Computed values

At the r2SCAN meta-GGA level, In2BiTe in R-3m shows an elastic-constant Debye temperature TD of 174.5 K.

At the DFT (PBEsol) level, MgB2Se4 in I4/m shows an elastic-constant Debye temperature TD of 275.8 K.

According to DFT (PBEsol), GaTlLi2Se4 in I-4 has an elastic-constant Debye temperature TD of 189.8 K.

According to SG4, Tl2FBr in R-3m has an elastic-constant Debye temperature TD of 107.1 K.

At the DFT (PBEsol) level, CsPbSb in P63mc shows an elastic-constant Debye temperature TD of 126.0 K.

According to r2SCAN meta-GGA, GdSrO4 in Cm has an elastic-constant Debye temperature TD of 269.7 K.

According to DFT (PBEsol), AlCu2W in P4/mmm has an elastic-constant Debye temperature TD of 401.0 K.

At the DFT (PBEsol) level, Pb2Ge3 in Imma shows an elastic-constant Debye temperature TD of 175.3 K.